DFT results

Ti2VN3 in I4/mmm, (001) surface, 12.5 Å film / r2SCAN / workfunction: 3.02 eV
orthorhombic iron monoboride (FeB) in Pnma, (001) facet, thickness t = 4.0 Å / PBEsol / workfunction: 4.87 eV; vs observed: FeB (Pnma): work function = 3.6 eV
manganese(II) oxide (MnO), slab model of the (001) surface, approx. thickness 11 Å, Ni instead of the outermost Mn / PBE / workfunction: 4.47 eV
trigonal ordered Ta0.5Nb0.5C in P-3m1, (10-10) facet, thickness t = 13.5 Å / PBE / workfunction: 4.70 eV
tetragonal Ni2Au3Al3 in P4mm, (110) facet, thickness t = 9.2 Å / PBEsol / workfunction: 4.75 eV
TiNbAlC in P-3m1, (10-10) surface, 10.6 Å film / PBE / workfunction: 3.76 eV
MnP-type nickel monosilicide, (001) facet, thickness t = 8.4 Å / LDA / workfunction: 4.55 eV; vs observed: NiSi (Pnma): work function = 4.84 eV
B1 zirconium nitride, (001) facet, thickness t = 15.9 Å / PBEsol / workfunction: 2.37 eV; vs observed: ZrN (Fm-3m): work function = 3.9 eV
hexagonal TiWGe in P-62m, (10-10) facet, thickness t = 6.1 Å / r2SCAN / workfunction: 4.26 eV
indium phosphide (InP), slab model of the (110) surface, roughly 8 angstroms thick / PBE / workfunction: 4.74 eV
AuGa in Pnma, (001) surface, 12.7 Å film / PBE / workfunction: 4.28 eV
rhombohedral ordered Ga0.5In0.5N in R-3m, (11-20) facet, thickness t = 9.5 Å / PBE+D3 / workfunction: 4.71 eV
PbSnO2 in P4mm, sheet, 5 layers / HSE06 (remark: doubtful) / workfunction: 5.99 eV
C54 titanium disilicide, (001) facet, thickness t = 10.7 Å / PBEsol / workfunction: 3.78 eV; vs observed: TiSi2 (Fddd): work function = 3.95 eV
PdNiSi2 in P21/m, (001) surface, 11.7 Å film / PBEsol / workfunction: 4.61 eV
MgFeB4 in P6/mmm, (11-20) surface, 6.0 Å film / PBE / workfunction: 4.44 eV
niobium diselenide (NbSe2), arsenic at the selenium position in a sheet, with 12.5% arsenic and -0.75% equibiaxial strain in the sheet plane / r2SCAN (remark: doubtful) / workfunction: 5.52 eV
orthorhombic HfTaSi in Ima2, (010) facet, thickness t = 9.5 Å / r2SCAN / workfunction: 3.45 eV
ordered Hf0.5Zr0.5STe, two-dimensional structure / LDA (remark: doubtful) / workfunction: 4.92 eV
La3LuTe12, two-dimensional structure / PBE / workfunction: 4.91 eV
titanium (Ti), slab model of the (0001) surface, roughly 14 angstroms thick / PBEsol / workfunction: 4.47 eV
RuO2 in Pa-3, (110) surface, 3.4 Å film / r2SCAN / workfunction: 5.36 eV; vs observed: RuO2 (P42/mnm): work function = 4.8 eV
cobalt (Co), slab model of the (110) surface, approx. thickness 9 Å, Fe instead of the outermost Co / PBEsol / workfunction: 4.11 eV
orthorhombic VTaO4 in Cmmm, (010) facet, thickness t = 6.7 Å / PBE / workfunction: 4.67 eV
TaW in Imma, (010) surface, 6.8 Å film / PBE / workfunction: 4.74 eV
Ga2Al3 in C2/m, (010) surface, 10.3 Å film / PBE / workfunction: 4.07 eV
orthorhombic Pt2InAs in Pmn2_1, (100) facet, thickness t = 5.6 Å / PBEsol / workfunction: 4.75 eV
ZrSnS2Se2 in Pm, sheet, 2 layers / PBE+D3(BJ) (remark: doubtful) / workfunction: 5.86 eV
Ta2VC3 in Immm, (001) surface, 9.3 Å film / PBE / workfunction: 3.88 eV
rhombohedral ReSTe in R3m, two-dimensional structure, 2 ML / LDA (remark: doubtful) / workfunction: 4.85 eV
rhombohedral Ge2WCrTe6 in R3, two-dimensional structure, layer count 1 / LDA / workfunction: 4.76 eV
Co2Si in Pnma, (010) surface, 5.6 Å film / PBE / workfunction: 4.84 eV